DFT results

At the DFT (LDA) level, MgHf2O5 (Cmcm) (at 2.5 GPa) (remark: doubtful) shows a m_h* (harmonic average over directions) of 0.996 m_e.
According to MS2, hexagonal WMoO4 (P-6m2) (-3% biaxial strain in the (0001) plane) has a m_h* (harmonic average over directions) of 0.565 m_e.
According to AM05, HfSiO4 (P63mc) (remark: doubtful) has a m_h* (harmonic average over directions) of 2.128 m_e.
At the GLLB-SC level, trigonal BaSr2MgGe2O8 (P-3m1) (-1.5% biaxial strain in the (0001) plane) (remark: doubtful) shows a m_h* (harmonic average over directions) of 2.078 m_e.
According to rSCAN, a 2D sheet of SnPtS2Se2 (+2.4% biaxial strain in its plane) has a m_h* (harmonic average over directions) of 0.447 m_e.
At the DFT-PBE level, MgTiO3 (P4mm) (remark: doubtful) shows a m_h* (harmonic average over directions) of 1.443 m_e.
According to DFT-PBE, LiTaO3 (C2/c) (-2% biaxial strain in the (100) plane) (remark: doubtful) has a m_h* (harmonic average over directions) of 1.899 m_e.
According to mBJ, cubic NaLaSn2O6 (Fm-3m) (at 10 GPa) (remark: doubtful) has a m_h* (harmonic average over directions) of 1.264 m_e.
At the optB88-vdW level, orthorhombic PbGeS2 (Pmc21) (-1.5% uniaxial strain along [100]) shows a m_h* (harmonic average over directions) of 0.614 m_e, an energy relative to the unstrained structure of 0.820 meV/atom and a uniaxial normal stress (compression negative) of -0.698 GPa.
In the lab, TiO2 (I41/amd) shows a hole mass of 0.8 m_e (anatase). According to DFT-PBE, anatase titanium dioxide (I41/amd) has a m_h* (harmonic average over directions) of 1.460 m_e.
According to DFT-PBE, tetragonal BaCaTi2O6 (I4mm) (on the lattice of BaSrTi2O6) (remark: doubtful) has a m_h* (harmonic average over directions) of 1.328 m_e.
At the PBE+D3(BJ) level, triclinic vanadium pentoxide (V2O5) (P-1) (+2% biaxial strain in the (100) plane) (remark: doubtful) shows a m_h* (harmonic average over directions) of 2.109 m_e.
At the DFT (LDA) level, rhombohedral GaAl3P3As (R3m) shows a m_h* (harmonic average over directions) of 0.289 m_e.
According to rev-vdW-DF2, alpha-Bi2SeO5 (-4.5% biaxial strain in the (100) plane, other dimensions held) has a m_h* (harmonic average over directions) of 1.470 m_e, an energy relative to the unstrained structure of 32.87 meV/atom and a mean in-plane stress σ_∥ (positive = tensile) of -7.527 GPa.
According to PBE+D3(BJ), rhombohedral LiInNCl (R3m) (remark: doubtful) has a m_h* (harmonic average over directions) of 0.538 m_e.
According to DFT-PBEsol, Cu2MnHfS4 (I-42m) (remark: not the ground state) has a m_h* (harmonic average over directions) of 0.583 m_e and a highest spin magnetic moment among all atomic sites of 4.031 Bohr magnetons.
At the DFT (LDA) level, Mo3WS8 (Pmm2) shows a m_h* (harmonic average over directions) of 0.695 m_e.
According to DFT-PBE, Na2O (Pnma) (+2% uniaxial strain along [100]) (remark: doubtful) has a m_h* (harmonic average over directions) of 1.101 m_e.
At the DFT-PBEsol level, PNbS4 (Cm) shows a m_h* (harmonic average over directions) of 0.636 m_e.
According to PBEsol+D3, Mg3H4O5 (P-3m1) (+1% uniaxial strain along [1-100]) has a m_h* (harmonic average over directions) of 1.323 m_e.
At the revPBE level, Sr2BiTaO6 (Pmm2) (remark: doubtful) shows a m_h* (harmonic average over directions) of 1.165 m_e.
At the WC level, rhombohedral ScIn3O6 (R-3) (remark: doubtful) shows a m_h* (harmonic average over directions) of 2.364 m_e.
At the WC level, tetragonal HgBe2SeTe2 (I-4m2) shows a m_h* (harmonic average over directions) of 0.220 m_e.
At the DFT-PBE level, orthorhombic LaLuAl2O6 (Pmma) (-1.2% biaxial strain in the (010) plane) shows a m_h* (harmonic average over directions) of 1.450 m_e, an energy relative to the unstrained structure of 4.369 meV/atom and a mean in-plane stress σ_∥ (positive = tensile) of -5.273 GPa.